SnSrSiO5 in #15 by HSE06 → theoretical least direct gap 5.30 eV, density 5.04 g/cm³, energy above competing phases 15 meV/atom
Ba2MgGe2O7 in P-421m, (201) surface by r²SCAN+rVV10 → surface energy 1.14 J/m2